First-principles data

gas-phase ion-pair formation e⁻ + Ru(acac)(CO)2 → Ru(acac)(CO)⁻ + CO⁺ + e⁻, acac: acetylacetonato / r2SCAN-D4//ωB97X-D3(BJ) (remark: not checked against measurements; a ground state's spin is unsure) / thermochemical threshold energy at 0 K 15.14 eV